Task: estimate the ωB97M-V/SMD//B3LYP-D4 result for the aqueous reaction Si(NH2)3(OSiF3) + H2O → Si(OH)(NH2)3 + SiF3(OH) (undissociated molecules at 1 mol/L in pure water, no explicit solvent) (remark: checked against only a few measurements).
Answer: Gibbs energy of reaction at 25 °C 10.0 kJ/mol and electronic energy of reaction 27.2 kJ/mol

Q: What does LC-ωPBE-D3(BJ)/SMD//B3LYP-D4 give for the formation of H2O and GeH2(OOH)(SiH3) from H2O2 and GeH2(OH)(SiH3) in aqueous solution (undissociated molecules at 1 mol/L in pure water, no explicit solvent) (remark: checked against only a few measurements)?
A: The Gibbs energy of reaction at 25 °C is 8.2 kJ/mol.

Task: estimate the DLPNO-CCSD(T)/CBS//B3LYP-D4 plus ωB97M-V/SMD solvation result for the formation of HCl and SiH3(OH) from H2O and SiH3Cl in aqueous solution (undissociated molecules at 1 mol/L in pure water, no explicit solvent) (remark: checked against only a few measurements).
Answer: Gibbs energy of reaction at 25 °C 6.6 kJ/mol

Q: What does PBE0-D3(BJ)/SMD//B3LYP-D4 give for the formation of GeH3(NH2) and Ge(OH)4 from H2O and Ge(OH)3(NHGeH3) in aqueous solution (undissociated molecules at 1 mol/L in pure water, no explicit solvent) (remark: checked against only a few measurements)?
A: The Gibbs energy of reaction at 25 °C is -13.8 kJ/mol.